Q: What does r²SCAN give for Sc5TiN6 in P-3m1?
A: The mean density of states in a window of roughly ±0.4 eV centred on EF is 0.137 states/eV per atom.